First-principles data

crystal  symmetry  theory  result
TaNbRuPt  Pmmm, #47  r2SCAN  resistivity times mean free path along worst axis 6.82 ×10⁻¹⁶ Ω m²
CrAl5  P6322, #182  r2SCAN  resistivity times mean free path along worst axis 29.6 ×10⁻¹⁶ Ω m²
YNiSi3  Cmmm  r2SCAN  resistivity times mean free path along worst axis 49.0 ×10⁻¹⁶ Ω m²
Ba3InSi  C2/m, #12  r2SCAN  resistivity times mean free path along worst axis 246 ×10⁻¹⁶ Ω m²; spin polarisation of current 4 %